zirconia (ZrO₂) (Pca2₁, no. 29), hydrogen replacing oxygen, 4a position with (x, y, z) = (0.13, 0.43, 0.36) / r2SCAN with HSE06 band edges (remark: further charges may be stable) / transition level above valence band (+1/0): 4.74 eV / transition level below conduction band (+1/0): 0.76 eV / transition level above valence band (0/-1): 4.82 eV / transition level below conduction band (0/-1): 0.68 eV
AgIn(Se₀.₈₉₆S₀.₁₀₄)₂ (I-42d, no. 122), randomly substituted solid solution / r2SCAN+rVV10 / energy of formation: -0.50 eV/atom
Ba₂InAlO₅ (P6₃/mmc, no. 194), oxygen vacancy (v_O) diffusion, ion charge: -2, path: the easiest / r2SCAN on a learned potential's paths / migration barrier: 0.55 eV
ZrSe₂S (P2₁/m, no. 11), (1 0 0) surface plane, top layer Se, then S, from the bulk band edges / r2SCAN+rVV10 / ionization energy: 5.48 eV